{"compound": "CoNi₂Ir", "space_group": "P4/mmm", "method": "DFT (LDA)", "remark": "doubtful: it includes the strain energy of another functional's geometry", "alloy formation enthalpy from the Pm3̄m parent compounds CoIr₃ and CoNi₃ [meV/atom]": 49.42}
{"compound": "CoNiIr2", "space_group": "P4/mmm", "method": "PET-OMat-S (machine-learned potential)", "remark": "doubtful: the cell and its end members may not have kept one structure", "alloy formation enthalpy from the Pm3̄m parent compounds CoIr₃ and CoNi₃ [meV/atom]": 17.43}